Calculated properties

[DFT-r2SCAN] amorphous InGaZnO4, O vacancy holding one H (charge 0; as H on metal; the missing O was bonded to 1 In, 1 Ga and 1 Zn; nearest metals Ga at 1.8 Å, In at 2.0 Å, Zn at 2.5 Å, Zn at 2.8 Å and Ga at 3.6 Å) (remark: not checked against measurements; a learned potential made the glass; it may ionize in a larger cell; this form is never the stable one in HSE06): In, Ga and H hyperfine-induced ESR width (SD of the full spectrum about its centre) = 585.3 mT, second-moment width √M2 of the full In, Ga and H ESR hyperfine envelope omitting the nucleus with the largest share of M2 = 21.0 mT, participation ratio (PR) of the spin density as a fraction of a roughly 170-atom cell = 0.031